Calculated properties

amorphous In-Ga mixed oxide with a molar In-to-Ga ratio of 1:2, In atom (bonded to 6 O; 2.98 Å from the defect) at interstitial H (charge +1; as a hydroxyl; nearest metals Ga at 2.3 Å, In at 2.6 Å, In at 2.6 Å, Ga at 2.7 Å and Ga at 2.7 Å) by r2SCAN (remark: not checked against measurements; a learned potential made the glass; without the cell's charged background, about 0.2 eV higher per unit of positive charge; with the core hole its sign may differ) => initial-state In 1s core-level binding energy shift relative to the In average in the defect-free film 0.22 eV, defect-induced initial-state shift in the In 1s binding energy of the same atom 0.04 eV